r2SCAN meta-GGA run on (310)-oriented Cr3Si-type Mo3Os surface finished: work function = 4.4 eV
r2SCAN meta-GGA run on (10-14)-oriented Nb3O surface [R-3c] finished: work function = 3.6 eV
r²SCAN+rVV10 run on (130)-oriented Ba(O2)2 surface [C2/c] finished: work function = 4.2 eV
r2SCAN meta-GGA run on (010)-oriented HfTiZnN surface [Cmcm] finished: work function = 4.8 eV
r²SCAN+rVV10 run on A15 Zr3Au [Pm-3n], (111) surface finished: work function = 3.5 eV
r²SCAN+rVV10 run on (010)-oriented PrGaTe2 surface [Cmcm] finished: work function = 4.5 eV
r²SCAN+rVV10 run on (010)-oriented V5GaC2 surface [Immm] finished: work function = 3.7 eV
r2SCAN meta-GGA run on Fe8Co2Ga [C2/m], (201) surface finished: work function = 4.1 eV
r2SCAN meta-GGA run on (001)-oriented MnFe2Ge3 surface [Cmmm] finished: work function = 5.0 eV
r2SCAN meta-GGA run on (1-10)-oriented Ca4RhIn surface [P-1] finished: work function = 3.0 eV
r2SCAN meta-GGA run on Zr3Al2O [P4132], (110) surface finished: work function = 3.7 eV
r2SCAN meta-GGA run on Tm2CdGe2 [P4/mbm], (301) surface finished: work function = 3.7 eV
r2SCAN meta-GGA run on YSi2 [Cmmm], (151) surface finished: work function = 3.9 eV [measured: YSi2 (phase not stated): work function = 3.26 eV]